Compound  Symmetry  Method  θD from the mean sound velocity [K]
trigonal MgAcReO6  P312, No. 149  PBEsol  346.4
Li2AgPSe4  I-42m  PET-OMAD-S (machine-learned potential)  188.6
LaAgOSe  P4/nmm  PBEsol  282.5
orthorhombic In2AsSb  Pmc21, No. 26  PET-OMat-S (machine-learned potential)  210.3
Zr2Co2Al  Immm  PBEsol  353.3
monoclinic Mg2Zn3Al2  C2/m, No. 12  PBEsol  314.4
tetragonal Hf2TiVMo8  P-4m2, No. 115  PET-OMat-S (machine-learned potential)  313.4
monoclinic Mg2Sc2MnS6  C2/m, No. 12  PBEsol  455.0
monoclinic Sr3CaAu2Zn6  Pm, No. 6  PET-OMat-S (machine-learned potential)  185.9
orthorhombic TiCoGe  Pnma, No. 62  PBEsol  474.9
Co2Ge3Sn  Aem2  PET-OMat-S (machine-learned potential)  331.7
MgCdTe2  Cm  r²SCAN  176.2
monoclinic PtTe5  P2/m, No. 10  PBEsol  187.0
orthorhombic InAlBP3  Pmn21, No. 31  PET-OMat-S (machine-learned potential)  466.6
monoclinic InGa3AlP5  Cm, No. 8  PET-OMat-S (machine-learned potential)  398.1
BeCd4Se4S  I-4  r²SCAN  224.5
orthorhombic Ru2PtCuAl2  Cmmm, No. 65  PBEsol  423.7
Ta2NbSe3  R32  r²SCAN  349.9
La3Ir3Ga2  Cmcm  PBEsol  182.9
Ba3Ga2Ge2  Immm  PBEsol  215.1
tetragonal MgAg2I4  I-42m, No. 121  GFN1-xTB (tight binding)  111.5
monoclinic MgZnGa  C2/m, No. 12  PBEsol  244.9
triclinic Ta5Pd  P-1, No. 2  PBEsol  269.7
monoclinic CoV2S4  C2/m, No. 12  r²SCAN  565.5
tetragonal TaRhNi2  P4/mmm, No. 123  PBEsol  443.8
tetragonal Ba4Rh2AgAuN2  I4/mmm, No. 139  optB88-vdW  232.3
cubic NbFeIrAl  F-43m, No. 216  PBEsol  342.9
orthorhombic V3MoRu12  Imm2, No. 44  PBEsol  495.7
orthorhombic Mn3Co5  Pmm2, No. 25  MEAM (force field)  399.4
orthorhombic CrIr5  Amm2, No. 38  PBEsol  409.1
Zr4Zn2In5  P2/m  PBEsol  328.4
tetragonal TaGa2Al  I4/mmm, No. 139  PBEsol  425.0